When AsBr3Sr3 (Pm-3m, No. 221) is calculated with DFT (PBEsol), the highest phonon frequency at q = 0 for the cell used in the calculation is 150.8 cm⁻¹, the Poisson's ratio (Hill) is 0.243, the longitudinal acoustic velocity (polycrystalline average) is 3.825 km s⁻¹, the vt (polycrystal) is 2.229 km s⁻¹ and the θD^el is 227.9 K.